the reaction CHC(O)CCHO* + O* → CC(O)CCHO* + OH* on Ir(100) was studied in rev-vdW-DF2, where its d(C–H) at the transition state for the bond being cleaved equals 1.40 angstrom, its r(H···O) of the newly forming bond in the transition structure equals 1.25 angstrom, its imaginary frequency of the transition state (magnitude, rigid slab) equals 1543 1/cm, its Bader charge on the adsorbate in the transition state (net) equals -1.50 e and its zero-point vibrational energy correction to the forward reaction barrier equals -0.15 eV.